DFT (LDA) gives UAs in P63/mmc (remark: without LO-TO splitting) a top optical phonon of 209 cm⁻¹. PET-OMat-S (machine-learned potential) gives V2Ni in I4/mcm (remark: without LO-TO splitting) a top optical phonon of 394 cm⁻¹. MACE-MPA-0 (machine-learned potential) gives Sr4SO3 in P-43m (remark: without LO-TO splitting) a top optical phonon of 356 cm⁻¹. DFT-PBEsol gives Ba2PtIrSb2 in P-6m2 (remark: without LO-TO splitting) a top optical phonon of 196 cm⁻¹. PET-OMAD-S (machine-learned potential) gives Tl2TaSBr5 in I4mm (remark: without LO-TO splitting) a top optical phonon of 455 cm⁻¹. BEEF-vdW predicts that Cu2ZnTiS2Se2 in Fmm2 (remark: without LO-TO splitting) has a top optical phonon of 376 cm⁻¹. PET-OMat-S (machine-learned potential) gives Fe4Cd3Ge in P4/mmm (remark: without LO-TO splitting) a top optical phonon of 233 cm⁻¹. DFT-PBEsol gives SnPt2SeS2 in C2/m (remark: without LO-TO splitting) a top optical phonon of 347 cm⁻¹. HSE03 predicts that Sc4Ag2CuAl in R-3m (remark: without LO-TO splitting) has a top optical phonon of 281 cm⁻¹. PET-MAD-S 1.6+D3(BJ) (machine-learned potential) predicts that CH4 in I-43m (remark: without LO-TO splitting) has a top optical phonon of 3136 cm⁻¹. PET-OMat-S (machine-learned potential) gives Hg2SnSTeSe in Cmcm (remark: without LO-TO splitting) a top optical phonon of 144 cm⁻¹. MACE-MPA-0 (machine-learned potential) gives VCrP in P-62m (remark: without LO-TO splitting) a top optical phonon of 432 cm⁻¹. DFT-r2SCAN gives ordered Ge0.875Si0.125 in P-4m2 (uniaxial strain ∥ [100]: +2%) (remark: without LO-TO splitting) a top optical phonon of 394 cm⁻¹. MACE-MPA-0 (machine-learned potential) predicts that VMnGaC in P63mc (remark: without LO-TO splitting) has a top optical phonon of 546 cm⁻¹. MACE-MPA-0 (machine-learned potential) gives Pd3Ni3Cd2 in Pmmm (remark: without LO-TO splitting) a top optical phonon of 200 cm⁻¹. DFT-PBEsol gives CoPtNi2Si4 in I4mm (remark: without LO-TO splitting) a top optical phonon of 445 cm⁻¹.